Relaxed structures from a DFT study of Zr on La's site next to interstitial H in La2O3 (P-3m1); on the O site with 4 La at 2.37 to 2.45 Å

They can include metastable forms, forms that only their symmetry keeps from distorting, and reference structures, such as a clean host or a free molecule. Many lattices were held, and may come from another functional. Learned potentials proposed many of the starting structures, and made any amorphous part.

A supercell with the defect (1 H, 47 La, 72 O and 1 Zr atoms), relaxed in r2SCAN:
121
Lattice="0 13.6321 0 11.8057 -6.816 0 0 -6.816 -12.254" pbc="T T T"
O 9.853 -3.48 -12.185
O 7.801 -0.023 -12.153
O 0.062 0.092 -12.207
O 3.872 0.177 -12.168
O 5.906 3.37 -12.195
O 7.96 -6.911 -12.136
La 9.876 -7.967 -10.769
La 7.863 -4.655 -10.777
La 9.722 -1.221 -10.776
La 5.851 -1.133 -10.801
La 6.015 -8.032 -10.735
La 0.025 -4.549 -10.699
La 3.903 -4.544 -10.725
La 11.755 -4.499 -10.73
La 1.968 -0.94 -10.716
La 7.874 2.168 -10.739
La 3.981 2.322 -10.714
La 1.962 5.768 -10.725
O 7.805 -2.366 -10.182
O 7.929 -9.186 -10.124
O 5.854 -5.761 -10.141
O 9.854 -5.71 -10.072
O 0.091 -2.253 -10.126
O 3.838 -2.241 -10.15
O 11.787 -2.21 -10.143
O 9.874 1.061 -10.13
O 1.971 1.286 -10.059
O 3.946 4.62 -10.111
O 5.884 1.121 -10.049
O 1.962 -5.616 -9.938
O 9.818 -8.003 -8.374
O 5.922 -1.195 -8.413
O 9.759 -1.189 -8.36
O 5.969 -7.998 -8.31
O 7.835 -4.612 -8.337
O 3.974 -4.523 -8.262
O 1.958 -1.005 -8.254
O 7.897 2.204 -8.293
O 1.955 5.759 -8.324
O 11.753 -11.345 -8.226
O 11.773 -4.517 -8.24
O 3.972 2.316 -8.181
La 7.839 -2.343 -7.666
La 3.929 -2.228 -7.669
La 0.005 4.598 -7.667
La 11.801 -9.047 -7.648
La 5.888 -5.729 -7.637
La 9.814 -5.742 -7.638
La 5.924 1.039 -7.619
La 9.832 1.062 -7.634
La 1.969 1.249 -7.56
La 7.903 4.475 -7.621
La 3.897 4.629 -7.637
La 1.975 8.011 -7.591
O 1.898 3.717 -6.27
O 11.538 -6.938 -6.178
O 4.219 -0.201 -6.222
O 3.959 6.829 -6.178
O 7.911 -6.849 -6.082
O 5.944 -3.414 -6.079
O 9.767 -3.431 -6.07
O 1.965 -3.332 -6.15
O 7.87 -0.121 -6.139
O 11.722 -0.049 -6.126
O 9.799 3.455 -6.053
O 6.001 3.421 -6.014
O 2.012 1.174 -4.978
La 11.79 -4.548 -4.717
La 1.977 -1.117 -4.714
La 4.042 2.311 -4.685
La 9.848 -7.941 -4.59
La 7.88 -4.563 -4.579
La 3.947 -4.539 -4.612
La 5.908 -1.206 -4.616
La 9.805 -1.157 -4.588
La 11.761 2.304 -4.609
La 1.898 5.687 -4.64
La 7.819 2.31 -4.514
La 5.909 5.621 -4.534
O 5.902 1.018 -3.983
O 3.831 4.582 -4.028
O 1.951 7.972 -3.994
O 9.872 -5.659 -3.885
O 3.881 -2.263 -3.919
O 7.872 -2.3 -3.853
O 11.779 -2.329 -3.921
O 9.828 1.129 -3.936
O 5.895 7.943 -3.936
O 0.04 11.383 -3.916
O 7.929 4.586 -3.849
H 5.753 3.321 -2.925
O 3.531 2.034 -2.354
O 1.948 -0.757 -2.305
O 0.311 2.072 -2.317
O 0.014 9.132 -2.175
O 3.919 9.148 -2.181
O 7.91 -4.567 -2.095
O 9.892 -1.177 -2.107
O 7.904 2.181 -2.056
O 1.969 5.648 -2.099
O 5.826 5.75 -2.069
O 5.866 -1.119 -2.021
O 9.85 5.684 -1.985
La 5.777 1.232 -1.612
La 3.949 4.379 -1.638
La 9.932 -5.656 -1.517
La 7.877 -2.27 -1.469
La 3.841 -2.193 -1.54
La 9.894 1.115 -1.485
La 0.047 4.421 -1.542
La 7.777 4.495 -1.502
La 1.981 7.959 -1.521
La 5.877 8.003 -1.484
La 0.069 11.411 -1.532
Zr 1.939 1.134 -1.324
O 10.032 -3.506 -0.096
O 0.351 0.227 -0.102
O 3.523 0.24 -0.11
O 1.952 2.97 -0.149
O 5.718 3.319 -0.074
O 1.97 10.42 -0.138
